Within PBEsol (partly with r²SCAN force constants) + T-matrix and Boltzmann transport, interstitial Cu in 3C-SiC (F-43m) (charge +1, no free-carrier scattering) (remark: the same calculation in r2SCAN missed its lab check on dopants that give free carriers; the defect's scattering is probably a little low; may not be converged in the phonon mesh; rough, as it's largely extrapolated to long waves) is found to have a lattice part of the thermal conductivity at room temperature with 1 × 10²¹ defects per cm³ of 75.5 W/(m K).